Li2AuSn (F-43m) (r2SCAN structure) was studied in HSE06 + Boltzmann transport with a constant mean free path (remark: the same calculation in r2SCAN missed its lab check), where its apparent carrier conc. n_Hall at 295 K (from magnitude of avg. RH) equals 2.70 ×10²² cm⁻³ and its Hall mobility per nm of mean free path at 295 K equals 1.93 cm²/Vs. gaseous Co(CO)2 (name: dicarbonylcobalt) was studied in r2SCAN-D4//ωB97X-D3(BJ) (remark: not checked against measurements; the double hybrid and the other functionals disagree; a ground state's spin is unsure), where its adiabatic electron affinity equals 1.04 eV and its vertical detachment energy (VDE) of the anion equals 1.09 eV. Si–O bond cleavage in SiH2(OSiH3)–OSiH3 (hydrogen silsesquioxane cluster model) by HF with H3O⁺ in aqueous solution (microsolvated by 3 additional H2O, c(preassociated etchant) = 1 mol/L, associative path) was studied in ωB97M-V/C-PCM//B3LYP-D4 (remark: this method missed its lab check; in ωB97M-V/SMD it lies below a neighboring minimum, so is no barrier from that side), where its ΔG(TS2, 2 H transfers) vs. separated reactants at 25 °C equals 66.5 kJ mol⁻¹. tetragonal (P42/nmc) Hf0.5Zr0.5O2 with Ho on 6.25% of the cation sites and compensating vacancies on 1.56% of the O sites (stress-free, one quasi-random Hf15Zr15Ho2O63 cell) was studied in r2SCAN+rVV10, where its density equals 8.367 g/cc and its effective polar-mode frequency equals 201 cm⁻¹. Within PBEsol, zinc blende GaN with substitutional O on 6.25% of anions, charge-compensated by cation vacancies on 2.08% of the cation sublattice (no external stress, supercell composition Ga47N45O3) (remark: not checked against measurements) is found to have a unit-cell dimension a of 4.496 Å. The band of the antisymmetric Si-H stretch of SiH3 bonded to Ge (2 modes per cell) at the reacting site after the step SiH4(g) → SiH3* + H* (at neighbouring atoms of two dimers in one row (bare Ge and bare Ge)) on clean Si(001)-2×1 (2.4 nm² cell) was studied in PBEsol (remark: not checked against measurements; the product may have lower forms; rough, from few k-points), where its IIR per cell (in-plane, x + y) equals 140 km/mol. Within r2SCAN, the single Shockley stacking fault (4,2) on (0001) in SiC (P63mc) (6H polytype, Zhdanov numbers counted towards the Si face, with 2×10²⁰ free electrons per cm³) (remark: not checked against measurements) is found to have a planar fault energy of -9.5 mJ/m². Within r2SCAN+rVV10, the etch step (*N)3SiF + HF(g) → (*N)2SiF2 + *NH (HF breaking the Si-N back bond) on NH2/NH-terminated a-Si3N4 (4.3 NH2 nm⁻², 4.3 NH nm⁻²) (cleavage of the 1.75 Å bond of the Si initially coordinated by F at 1.61 Å and N at 1.74, 1.74 and 1.75 Å, cell area 1.16 nm²) (remark: one patch of a glass that a learned potential made; one site of one small amorphous model; the surface is metastable, as it has a lower form) is found to have an E_HOMO − E_vac of the slab before reaction of -4.72 eV and a position of the slab's lowest empty level prior to reaction, with the vacuum level set to zero of -0.86 eV.